DFT results

1. amorphous InGaZnO4, O atom (of those within 4 Å) whose 1s level changes most at an O vacancy (charge 0): r2SCAN with a full core hole (remark: such values missed their lab check; a learned potential made the glass; some sites may ionize in a larger cell; some sites include a lasting rearrangement of the glass) onset of the O K-edge absorption (where the cross-section reaches 0.25 Mb, with 1 eV broadening, calibrated to ZnO's measured peak, mean over the 5 sites where it's bonded to 1 In, 1 Ga and 2 Zn) 532.07 eV, onset of the O K-edge absorption (where the cross-section reaches 0.25 Mb, with 1 eV broadening, calibrated to ZnO's measured peak, mean over the 4 sites where it's bonded to 1 In and 3 Zn) 531.65 eV, centroid of the O K-edge absorption (over 528 to 548 eV, with 1 eV broadening, calibrated to ZnO's measured peak, mean over 64 sites) 538.51 eV, centroid of the O K-edge absorption (over 528 to 548 eV, with 1 eV broadening, calibrated to ZnO's measured peak, lowest of 64 sites) 537.88 eV, centroid of the O K-edge absorption (over 528 to 548 eV, with 1 eV broadening, calibrated to ZnO's measured peak, highest of 64 sites) 538.84 eV, scatter (1σ) of the centroid of the O K-edge absorption (over 64 sites) 0.21 eV